4H-SiC(0001), with one H on each top Si atom, after replacing 9.2 H per nm² by I, 0.98 nm² cell | RPBE//r2SCAN+rVV10 (remark: a rebuilt layer, which a real surface needn't reach; on the hexagonally stacked one of this polytype's two terraces; r2SCAN+rVV10 missed its lab check on level shifts) | shift of the vacuum level from the unmodified surface (against the potential deep in the slab) 0.68 eV